Computed values

SevenNet-0 (machine-learned potential) run on Sc6SiTe5 (C2/m) finished: G_VRH = 26.82 GPa, Hill-averaged Young's modulus = 70.58 GPa, Poisson's ratio νH in the Hill approximation = 0.316, polycrystalline P-wave velocity = 4.358 km/s, polycrystalline shear wave velocity = 2.261 km/s, Debye temperature (elastic) = 258.8 K
PET-OMAD-S (machine-learned potential) run on NaLi2Au3C6 (R32) finished: G_VRH = 20.30 GPa, Hill-averaged Young's modulus = 51.40 GPa, ω_max(Γ) of the simulation cell = 1973 cm-1, mixing enthalpy with respect to P-6m2 LiAuC2 and P-6m2 NaAuC2 = 3.425 meV atom⁻¹, Poisson's ratio νH in the Hill approximation = 0.266
SevenNet-l3i5 (machine-learned potential) run on Hf5SnSb2 (I4/mcm) finished: G_VRH = 34.17 GPa, Hill-averaged Young's modulus = 93.66 GPa, C11 = 176.8 GPa, C12 = 115.8 GPa, C13 = 83.35 GPa, C33 = 172.3 GPa
MACE-MPA-0 (machine-learned potential) run on Ga2PAs (P4/mmm) finished: G_VRH = 42.50 GPa, Hill-averaged Young's modulus = 109.3 GPa, C11 = 137.6 GPa, C12 = 78.38 GPa, C13 = 38.09 GPa, C33 = 183.7 GPa
SevenNet-l3i5 (machine-learned potential) run on KSrBr3 (Cmcm) finished: G_VRH = 4.61 GPa, Hill-averaged Young's modulus = 12.56 GPa, Poisson's ratio νH in the Hill approximation = 0.362, polycrystalline P-wave velocity = 2.549 km/s, polycrystalline shear wave velocity = 1.185 km/s, Debye temperature (elastic) = 119.2 K
MACE-MPA-0 (machine-learned potential) run on Sr3SiS (Imma) finished: G_VRH = 8.03 GPa, Hill-averaged Young's modulus = 22.03 GPa, ω_max(Γ) of the simulation cell = 224.1 cm-1, Poisson's ratio νH in the Hill approximation = 0.371, polycrystalline P-wave velocity = 3.550 km/s, polycrystalline shear wave velocity = 1.605 km/s
DFT-PBEsol run on SrAl2Ge2O8 (P-3) finished: G_VRH = 34.93 GPa, Hill-averaged Young's modulus = 92.57 GPa, C11 = 153.4 GPa, C12 = 76.99 GPa, C13 = 53.79 GPa
MACE-MPA-0 (machine-learned potential) run on Mn2Ti3O8 (C2/m) (remark: not the ground state) finished: G_VRH = 44.91 GPa, Hill-averaged Young's modulus = 122.5 GPa, ω_max(Γ) of the simulation cell = 633.9 cm-1, Poisson's ratio νH in the Hill approximation = 0.363, polycrystalline P-wave velocity = 7.102 km/s, polycrystalline shear wave velocity = 3.290 km/s
PET-OMat-S (machine-learned potential) run on YNiZn3 (P2_1/m) finished: G_VRH = 25.13 GPa, Hill-averaged Young's modulus = 68.18 GPa, Poisson's ratio νH in the Hill approximation = 0.357, polycrystalline P-wave velocity = 4.123 km/s, polycrystalline shear wave velocity = 1.946 km/s, Debye temperature (elastic) = 252.6 K
PET-OMAD-S (machine-learned potential) run on Y3Ag2Al (C2/m) finished: G_VRH = 27.37 GPa, Hill-averaged Young's modulus = 72.25 GPa, Poisson's ratio νH in the Hill approximation = 0.320, polycrystalline P-wave velocity = 4.108 km/s, polycrystalline shear wave velocity = 2.115 km/s, Debye temperature (elastic) = 247.8 K
DFT-PBEsol run on SrIn2O4 (Fd-3m) finished: G_VRH = 30.36 GPa, Hill-averaged Young's modulus = 84.24 GPa, C11 = 142.9 GPa, C12 = 115.3 GPa, C44 = 51.10 GPa, Poisson's ratio νH in the Hill approximation = 0.387
PET-OMAD-S (machine-learned potential) run on In2AlPAs2 (I-4m2) finished: G_VRH = 29.19 GPa, Hill-averaged Young's modulus = 75.63 GPa, C11 = 108.4 GPa, C12 = 27.74 GPa, C13 = 48.82 GPa, C33 = 86.60 GPa